LaLiCu2Ni2 (space group P-3m1), -1% biaxial strain in the (10-10) plane | N12 | volume: 15 Å³/atom
half-Heusler GePtTi | MS2 | volume: 17 Å³/atom
AuInPdZr (space group F-43m), (111)-plane biaxial strain: +2% | rev-vdW-DF2 | volume: 19 Å³/atom
ZrRhAl5 (space group P4/mmm) | DFT (PBEsol) | volume: 17 Å³/atom
FeIr2Mo (space group P4/mmm) | DFT (r2SCAN) | volume: 13 Å³/atom
Hg2MgS3 (space group Cc) | DFT (PBEsol) | volume: 24 Å³/atom
CuO2PPt (space group Cmc21) | DFT (PBEsol) | volume: 13 Å³/atom
Ni4Sn (space group R-3m) | DFT-LDA | volume: 13 Å³/atom
CdCsF5Rb2 (space group Immm) | DFT (r2SCAN) | volume: 21 Å³/atom
IrMo8Nb4Rh3 (space group Cm), (001)-plane biaxial strain: -1.5% | DFT (PBEsol) | volume: 15 Å³/atom
cubic perovskite FeO3Sr (space group Pm-3m) | MACE-MPA-0 (machine-learned potential) | volume: 12 Å³/atom
AgZn5 (space group P-62m) | DFT (PBEsol) | volume: 14 Å³/atom
AlCu2Y2 (space group Cmmm) | BEEF-vdW | volume: 21 Å³/atom
O4Ru (space group C2/c), at a pressure of 3 GPa | rev-vdW-DF2 | volume: 13 Å³/atom
Hf2Nb2Si3 (space group C2/m) | PET-MAD-S 1.6 (machine-learned potential) | volume: 18 Å³/atom
Co5TaZn4 (space group P4/mmm) | DFT (PBEsol) | volume: 12 Å³/atom
KNp2Te6 (space group Immm) | SevenNet-l3i5 (machine-learned potential) | volume: 34 Å³/atom
Al4Ru5Ti (space group P4/mmm) | DFT (r2SCAN) | volume: 14 Å³/atom
FeMnPtTi (space group F-43m), (001)-plane biaxial strain: +0.75% | DFT (PBEsol) | volume: 13 Å³/atom
Cs3I4Rb (space group Im-3m) | DFT-LDA | volume: 42 Å³/atom
Mo4Nb5 (space group P-3m1) | r2SCAN+SOC | volume: 17 Å³/atom
KNbS3 (space group Amm2), -1.2% uniaxial strain along [001] | DFT-LDA | volume: 22 Å³/atom
Al7As2Sb5 (space group R3m) | DFT (PBEsol) | volume: 27 Å³/atom
FLuO3Se (space group P-1), (001)-plane biaxial strain: -0.5% | PET-OMat-S (machine-learned potential) | volume: 16 Å³/atom